Crystal & Symmetry & Case & Method & Remark & Electron band mass [m_0] \\
\hline
Mn$_2$SnMoO$_7$ & Cm, monoclinic & -1% biaxial strain in the (001) plane & LDA & doubtful: the gap is so narrow that the bands may be inverted & 1.54 \\